## 6H-Ba3HoRu2O9
r²SCAN results
electron mass (in the ab plane): 6.5 m_e

## MgSb2H2F14 in Pnma
r²SCAN results
electron mass (along b): 0.95 m_e
electron mass (along c): 0.98 m_e
electron mass (along a): 1.2 m_e